PBE predicts that yttrium tantalate (YTaO4) (space group P2_1) (biaxial ε∥ = -1%, (010) plane) has an energy difference ΔE with respect to the unstrained lattice of 2.114 meV atom⁻¹ and a ⟨σ∥⟩ (tension positive) of -2.563 GPa.